DFT results

With r²SCAN, we obtain for the (001) surface of Ca2NiSi (space group Amm2) a surface energy γ of 0.58 J/m2.